LDA run on HfCo6Si6 (P6/mmm), Fe_Co defect, with 16.7% iron finished: density of states N(E) averaged over approximately E_F ± 0.4 eV = 0.741 states/eV per atom, near-E_F spin polarization = -4.05 %, cell spin magnetic moment = 0.261 μB, largest local magnetic moment (spin contribution) = 0.192 μB
optB88-vdW run on CsMnInCl6(11-20) surface (P312), slab thickness = 13.1 Å finished: largest local magnetic moment (spin contribution) = 4.612 μB
SevenNet-0 (machine-learned potential) run on AgCu2BiF8 (I422), neutral Ag interstitial, 24-atom cell, from the pure elements finished: formation energy E_f = 0.88 eV
HSE06 run on PdZrAs2 (P4/nmm) finished: density of states N(E) averaged over approximately E_F ± 0.2 eV = 0.353 states/eV per atom
BEEF-vdW run on La6Ru2Zn(010) surface (C2/m), slab thickness = 10.5 Å finished: work function = 3.10 eV
PBEsol run on NiPdTl12 (I4/mmm) finished: volume per atom = 26.1 A^3/atom
PBEsol run on BaRhIn2, (001) surface slab, t ≈ 8 Å, outermost In atoms replaced with Ga finished: work function = 3.60 eV
rev-vdW-DF2 run on VSnS2Se2 (Pm) finished: net spin moment = 0.10 μ_B/atom
HSE06 run on CrPt (P4/mmm) finished: net spin moment = 1.55 μ_B/atom
PBEsol run on hexagonal close-packed barium metal(0001) surface, slab thickness = 14.2 Å finished: density of states N(E) averaged over approximately E_F ± 0.2 eV = 1.768 states/eV per atom
PET-OMat-S (machine-learned potential) run on SrMoNiP2 (I-4m2), C_i^× defect, relative to the pure elements, supercell of 25 atoms finished: formation energy E_f = 1.21 eV
r2SCAN run on Zr2AgIn(110) surface (P4/mmm), slab thickness = 4.4 Å finished: γ_surf = 1.43 J/m2
r2SCAN run on Ta3Mo2Fe(110) surface (P4/mmm), slab thickness = 8.9 Å (remark: doubtful) finished: γ_surf = 2.76 J/m2
PBEsol run on YScN2 (P-3m1), C_N defect (next to 6 Y), site fraction 1/24 (remark: doubtful) finished: cell spin magnetic moment = 0.500 μB, largest local magnetic moment (spin contribution) = 0.256 μB
PBEsol run on Ag2SnTe3 (Cmc21) finished: volume per atom = 32.4 A^3/atom
r2SCAN run on WAl5 (P6_322), La_W defect, with 25% lanthanum finished: density of states N(E) averaged over approximately E_F ± 0.4 eV = 0.284 states/eV per atom